With DFT-r2SCAN, we obtain for Zr3TaN4 [Pm-3m] a net magnetic moment of 0.00 μB/atom.
With r²SCAN+U, we obtain for Ni3MoO6 [R-3] a formation energy of -1.40 eV/atom.
With r²SCAN+rVV10, we obtain for 2H-tungsten telluride a density of 9.46 g/cm³ and a cohesive energy of 4.55 eV/atom. Measurements on WTe2 (orthorhombic, Pmn21) find a density of 9.49 g/cm³.
With DFT-r2SCAN, we obtain for Ti$_2$Zn$_3$Si [P6$_3$/mmc, #194] a net magnetic moment of 0.00 μB/atom.
Calculations on Mg$_2$(BO$_3$)(OH) [Pnma, #62] with r²SCAN+rVV10 yield a net magnetic moment of 0.00 μB/atom.
Calculations on Sc$_2$GaB$_2$ [Pmma, #51] with DFT-r2SCAN yield a density of 4.49 g/cm³, an energy above competing phases of 40 meV/atom, a cohesive energy of 5.43 eV/atom and a states at Fermi level of 0.28 per eV per atom.
Calculations on HfZrSnO6 [P-31c] with r²SCAN+rVV10 yield a density of 7.28 g/cm³, an energy above competing phases of 150 meV/atom and a cohesive energy of 6.75 eV/atom.
Calculations on K$_2$[B(OH)$_3$](C$_4$H$_2$O$_4$) [P2$_1$2$_1$2$_1$, #19] with DFT-HSE06 yield a calculated band gap of 5.33 eV.
Calculations on FeSeF$_7$ [C2, #5] with r²SCAN+U+rVV10 yield a net magnetic moment of 0.00 μB/atom.
Calculations on Ti$_5$Cu$_8$Ga$_3$ [Pm$\bar{3}$m, #221] with DFT-r2SCAN yield a net magnetic moment of 0.15 μB/atom.
With r²SCAN+rVV10, we obtain for CrPoI [F$\bar{4}$3m, #216] a largest atomic moment of 3.43 μB, a magnetisation of 0.00 T and a lead of parallel spins over the best other order of -35 meV per magnetic atom.
With DFT-r2SCAN, we obtain for Zr$_2$WCrB$_2$N$_2$ [Amm2, #38] (no spin) a formation energy of -1.16 eV/atom.
With r²SCAN+rVV10, we obtain for CsNa$_2$SbSe$_4$ [I$\bar{4}$2m, #121] a formation energy of -0.94 eV/atom.
With DFT-r2SCAN, we obtain for ScMg$_2$Si$_2$ [P4/mbm, #127] a volume of 19.5 Å³/atom.
With DFT-r2SCAN, we obtain for the AlVN$_2$(10$\bar{1}$3) surface [P6$_3$/mmc, #194] a surface energy of 2.77 J/m2.
Calculations on MnPt$_2$ [I4$_1$/amd, #141] with DFT-r2SCAN yield a bulk modulus of 206 GPa.
With r²SCAN+rVV10, we obtain for NaBiO$_2$ [Cc, #9] a net magnetic moment of 0.00 μB/atom.
Calculations on CoPd$_3$Ge$_2$ [P$\bar{6}$2m, #189] (double counting: fixed, bands: pbesol, kelvin: 600) with PBEsol+DMFT at 600 K with a fixed double counting, paramagnetic yield a paramagnet's gap by DMFT of 0.0 eV, a mass enhancement by DMFT of 1.89, an electronic heat capacity coefficient γ by DMFT, per formula unit of 25.2 mJ/(mol K²), a paramagnet's largest lasting local moment along one axis by DMFT of 0.71 μB and a largest instantaneous local moment along one axis by DMFT of 1.51 μB.
Calculations on Mn$_2$MoO$_6$ [P312, #149] with r²SCAN+U yield a volume of 10.9 Å³/atom.
Calculations on the ZnAlCrO$_4$(001) surface [Imma, #74] with r²SCAN+U yield a surface energy of 1.63 J/m2.
Calculations on Ba$_2$SmMgN$_3$ [C2/m, #12] with DFT-r2SCAN yield a formation energy of -0.95 eV/atom.
Calculations on Cr$_2$Se$_2$IBr [Pm, #6] with r²SCAN+rVV10 (remark: the magnetic order is undecided) yield a net magnetic moment of 1.00 μB/atom.
With DFT-r2SCAN, we obtain for ZnMo$_2$O$_5$ [Cc, #9] a formation energy of -1.89 eV/atom.
Calculations on Ti2Fe2GaC3 [P63/mmc] with DFT-r2SCAN yield a largest atomic moment of 1.40 μB, a magnetisation of 0.00 T, a size of the spin polarisation at Fermi level of 0.00 % and a lead of parallel spins over the best other order of -108.5 meV per magnetic atom.